Calculated properties

crystal; case; method; remark; result
gas-phase reaction ZrF4 → ZrF3 + F; -; r²SCAN-D4//PBE0-D3(BJ); not checked against measurements; molar enthalpy of reaction at 298 K 650.8 kJ/mol
gas-phase reaction GaH3 → GaH + H2; -; ωB97M-V//PBE0-D3(BJ); not checked against measurements; "reaction enthalpy change, ΔH_rxn (298 K) 69.0 kJ/mol; ΔG (298 K, 1 bar) 36 kJ/mol; ΔG (500 K, 1 bar) 12 kJ/mol; ΔG (700 K, 1 bar) -12 kJ/mol"
gas-phase reaction Hf(MeCp)2(CH3)2 + Si(O)(OSiH3)2 → Hf(OSi(CH3)(OSiH3)2)(MeCp)2(CH3); "second reactant: a molecular model of a silanone, which is an Si=O; surface modeled: silica"; ωB97M-V//ωB97X-D3(BJ); not checked against measurements; "enthalpy change from reactants to products at 298 K -401.2 kJ/mol; Gibbs free energy of the products relative to the reactants at 100 °C and 1 bar -325.9 kJ/mol; Gibbs free energy of the products relative to the reactants at 200 °C and 1 bar -304.8 kJ/mol; Gibbs free energy of the products relative to the reactants at 300 °C and 1 bar -283.7 kJ/mol; Gibbs free energy of the products relative to the reactants at 400 °C and 1 bar -262.6 kJ/mol"
the gas-phase oxidative addition Mo(CH2CHCH2)Cp(CO) + SiH4 → MoH(CH2CHCH2)(SiH3)Cp(CO); -; r²SCAN-D4//ωB97X-D3(BJ); "the same calculation in ωB97M-V missed its lab check on transition metals' reaction enthalpies; the bond is only partly broken in the product"; enthalpy change from reactants to products at 298 K -123.3 kJ/mol
gas-phase reaction Ru(CH2CHCHCH2)(CO)3 → Ru(CH2CHCHCH2)(CO)2 + CO; -; ωB97M(2)//PBE0-D3(BJ); the same calculation in ωB97M-V missed its lab check; molar enthalpy of reaction at 298 K 174.8 kJ/mol
gas-phase reaction Pt(MeCp)(CH3)3 → Pt(CH3)2 + cyclo[C(CH3)CHCH(CH3)CHCH]; -; RPBE//PBE0-D3(BJ); not checked against measurements; molar enthalpy of reaction at 298 K 60.6 kJ/mol
gas-phase reaction In(OEt)3 + NH3 → In(NH2)(OEt)2 + EtOH; -; r²SCAN-D4//PBE0-D3(BJ); not checked against measurements; reaction enthalpy change, ΔH_rxn (298 K) 21.9 kJ/mol
abstraction reaction In(CH3)3 + Cl → In(CH2)(CH3)2 + HCl in the gas phase; -; ωB97M-V//ωB97X-D3(BJ); -; "enthalpy change from reactants to products at 298 K -12.4 kJ/mol; Gibbs free energy of the products relative to the reactants at 100 °C and 1 bar -22.9 kJ/mol; Gibbs free energy of the products relative to the reactants at 200 °C and 1 bar -26.4 kJ/mol; Gibbs free energy of the products relative to the reactants at 300 °C and 1 bar -29.9 kJ/mol; Gibbs free energy of the products relative to the reactants at 400 °C and 1 bar -33.5 kJ/mol"